Computed values

A Fe-for-Cu substitution (4-fold site) in La$_{2}$PdCu$_{3}$Al$_{4}$ (space group C222) (1 in 9) was studied in DFT-HSE06 (remark: doubtful: it includes the strain energy of another functional's geometry), where its substitutional energy equals 0.98 eV. Within PET-OMat-S (machine-learned potential), a Rb-for-Cs substitution (site 1 of 2) in Cs$_{3}$ReO$_{4}$ (space group I-42m) (1 in 12) is found to have a substitutional energy of 0.11 eV. Within DFT (LDA), a Zn-for-Ga substitution (next to 4 Sb) in Ga$_{7}$P$_{2}$As$_{2}$Sb$_{3}$ (space group P1) (1 in 14) (remark: doubtful: it includes the strain energy of another functional's geometry) is found to have a substitutional energy of 0.40 eV. Within SOGGA, a Se-for-N substitution (site 3 of 3) in Y$_{2}$C$_{3}$N$_{6}$ (space group C2/m) (1 in 18) (remark: doubtful: it includes the strain energy of another functional's geometry) is found to have a substitutional energy of 3.95 eV. Within rVV10, a S-for-Se substitution (site 1 of 4) in Sc$_{2}$GeSe$_{4}$ (space group R3m) (1 in 16) is found to have a substitutional energy of -0.20 eV. Within DFT-HSE06, a Zr-for-Sc substitution in ScRhAu$_{2}$ (space group I4/mmm) (1 in 9) is found to have a substitutional energy of -0.13 eV. An Au-for-Co substitution (6-fold site) in Hf$_{4}$Co$_{7}$Si$_{6}$ (space group Im-3m) (1 in 14) was studied in vdW-DF-cx (remark: doubtful: it includes the strain energy of another functional's geometry), where its substitutional energy equals 1.43 eV. Se substituting for Te in AgGaSTe (space group I212121) (1 in 8) was studied in DFT (LDA) (remark: doubtful: it includes the strain energy of another functional's geometry), where its substitutional energy equals -0.46 eV. Within PET-OMAD-S (machine-learned potential), a Ga-for-Cd substitution (site 1 of 3) in Cd$_{3}$HgZn$_{2}$S$_{6}$ (space group P3m1) (1 in 12) is found to have a substitutional energy of 0.02 eV. An In-for-Mg substitution in Sr$_{4}$Mg$_{3}$ (space group Cmmm) (1 in 12) was studied in r2SCAN+rVV10 (remark: doubtful), where its substitutional energy equals -0.84 eV. Within PET-OMAD-S (machine-learned potential), a W-for-Ta substitution (site 2 of 4) in Ta$_{2}$NbCN$_{2}$ (space group Cm) (1 in 12) is found to have a substitutional energy of 0.49 eV. A Mo-for-Mg substitution in bridgmanite (MgSiO$_{3}$) (1 in 8) was studied in DFT-PBEsol (remark: doubtful: the cell isn't fully relaxed), where its substitutional energy equals 7.05 eV.